La₄InI₅ (No. 12) by optB86b-vdW → volume 38.9 Å³ per atom